{"formula": "Mn₆CN₂", "sg": "P3̄1m", "case": "at 15 GPa", "xc": "r²SCAN", "D(E) averaged from about 0.2 eV below to about 0.2 eV above EF [states/eV per atom]": 0.467, "spin polarization near the Fermi level [%]": 12.13, "largest atomic spin magnetic moment [Bohr magnetons]": 2.323}